Simulation summary

We ran HSE06 hybrid DFT on Sr2Sc2O5 (space group Ima2) and found that its calculated least direct gap is 4.71 eV and its calculated band gap with spin-orbit coupling is 4.71 eV.
We ran r2SCAN meta-GGA on a (110) slab of Ba2ScOsO6 (space group Fm-3m) and found that its surface energy is 1.5 J/m².
When the (111) surface of V6NiGa (space group Pm-3) is calculated with r2SCAN meta-GGA, the work function is 3.9 eV.
We ran AFQMC on cohesion (against r2SCAN) on PbAl2Sb2O7 (space group R32) and found that its correction by AFQMC to the cohesive energy is 0.03 eV per atom.
We ran r2SCAN meta-GGA on ordered Na0.8Li0.2H (space group Immm) and found that its volume is 13 Å³ per atom.
We ran r2SCAN meta-GGA on Co2HfGa (space group Fm-3m) and found that its shear modulus is 96 GPa and its Young's modulus is 241 GPa.
When Fe3Ga2 (space group R-3m) is calculated with r2SCAN+DMFT at 600 K with a fixed double counting, the magnetic ions' share of the states at the poorer edge of the gap by DMFT, taken as 0 if there is no gap or a wide band sets it is 0.00 %.
We ran r2SCAN+rVV10 on breyite (calcium metasilicate) (space group P-1) and found that its density is 3.12 g/cm³, its energy above competing phases is 8 meV/atom and its cohesive energy is 6.43 eV/atom. Experimentally, CaSiO3 (P-1) has a density of 2.915 g/cm³ (wollastonite, triclinic).
When chalcopyrite silver gallium telluride is calculated with r2SCAN+rVV10, the shear modulus is 17.5 GPa and the Young's modulus is 46.9 GPa.
We ran HSE06 hybrid DFT on protactinium pentachloride (space group C2/c) and found that its calculated band gap is 3.8 eV.
When Mg2CdTeSe2 (space group Cmc21) is calculated with r2SCAN meta-GGA, the density is 4.23 g/cm³, the energy above competing phases is 46 meV/atom and the cohesive energy is 3.10 eV/atom.
When SbAs3Te6 (space group Cm) (light: sun, lifetime: 1, gap: HSE06, bands: semilocal) is calculated with AMSET (on r2SCAN's bands), the mobility of electrons in the cell is 164.9 cm²/(V s) and the mobility of holes in the cell is 145.9 cm²/(V s).